Formula, Symmetry, Functional, Energy of formation [eV per atom]
AgCu3YZn2, Fmm2, GAM, -0.09